First-principles data

[r²SCAN+rVV10] polar orthorhombic Hf0.5Zr0.5O2 (space group Pca2_1) with 6.25% of the cations replaced by Al and 6.25% by P, stress-free, one quasi-random Hf14Zr14Al2P2O64 cell, single domain, axis 1 the long one and 3 along the polarization as counted from fluorite (remark: functionals disagree widely): clamped-ion piezoelectric stress constant e33 = 0.45 C/m2, ionic contribution to the piezoelectric coefficient e33 = -1.25 C/m2
[r²SCAN+rVV10] polar orthorhombic (Pca21) HfO2 with La on 3.12% of the cation sites and V on 3.12% of the cation sites, stress-free, one quasi-random Hf30LaVO64 cell, single domain, axis 1 the long one and 3 along the polarization as counted from fluorite: clamped-ion piezoelectric stress constant e33 = 0.62 C/m2, ionic contribution to the piezoelectric coefficient e33 = -2.40 C/m2, clamped-ion C33 = 448 GPa
[r²SCAN+rVV10] Al-doped ferroelectric ZrO2 (Pca21, 6.25% cation substitution, 1.56% of O sites vacant for charge compensation) with dopants filling adjacent (001) cation planes one after another, stress-free, Zr30Al2O63 cell, single domain, axis 1 the long one and 3 along the polarization as counted from fluorite: clamped-ion piezoelectric stress constant e33 = 0.61 C/m2, ionic contribution to the piezoelectric coefficient e33 = -2.18 C/m2, clamped-ion C33 = 429 GPa
[r²SCAN+rVV10] wurtzite GaN with Be on 12.5% of the cation sites and Ge on 12.5% of the cation sites, stress-free, one quasi-random Ga36Be6Ge6N48 cell, single domain: clamped-ion piezoelectric stress constant e33 = -0.82 C/m2, ionic contribution to the piezoelectric coefficient e33 = 1.45 C/m2, clamped-ion C33 = 478 GPa
[r²SCAN+rVV10] ZrO2 (polar orthorhombic, No. 29) doped with Y on 6.25% of cation sites and H on 3.12% of anion sites, stress-free, one quasi-random Zr30Y2O62H2 cell, single domain, axis 1 the long one and 3 along the polarization as counted from fluorite: clamped-ion piezoelectric stress constant e33 = 0.62 C/m2, ionic contribution to the piezoelectric coefficient e33 = -2.17 C/m2, clamped-ion C33 = 412 GPa
[r²SCAN+rVV10] w-ZnO:Cd with Cd at 25% of cation sites, (0001) film at 0% biaxial strain, one quasi-random Zn36Cd12O48 cell, single domain: clamped-ion piezoelectric stress constant e33 = -0.66 C/m2, ionic contribution to the piezoelectric coefficient e33 = 2.12 C/m2, clamped-ion C33 = 281 GPa
[r²SCAN+rVV10] polar Pca2₁ Hf0.5Zr0.5O2 with anion-site N at 3.12% and charge-compensating O vacancies at 1.56% of the O sites, (111) film at +2% biaxial strain, one quasi-random Hf16Zr16O61N2 cell, single domain, axis 1 the long one and 3 along the polarization as counted from fluorite: clamped-ion piezoelectric stress constant e33 = 0.59 C/m2, ionic contribution to the piezoelectric coefficient e33 = -1.77 C/m2, clamped-ion C33 = 422 GPa
[r²SCAN+rVV10] polar orthorhombic (Pca21) HfO2 with Sc on 12.5% of the cation sites and compensating vacancies on 3.12% of the O sites, (001) film at 0% biaxial strain, one quasi-random Hf28Sc4O62 cell, single domain, axis 1 the long one and 3 along the polarization as counted from fluorite: clamped-ion piezoelectric stress constant e33 = 0.52 C/m2, ionic contribution to the piezoelectric coefficient e33 = -1.46 C/m2, clamped-ion C33 = 446 GPa
[r²SCAN+rVV10] polar orthorhombic (Pca21) ZrO2 with Al on 6.25% of the cation sites and Cl on 3.12% of the anion sites, stress-free, one quasi-random Zr30Al2O62Cl2 cell, single domain, axis 1 the long one and 3 along the polarization as counted from fluorite: clamped-ion piezoelectric stress constant e33 = 0.56 C/m2, ionic contribution to the piezoelectric coefficient e33 = -2.55 C/m2, clamped-ion C33 = 419 GPa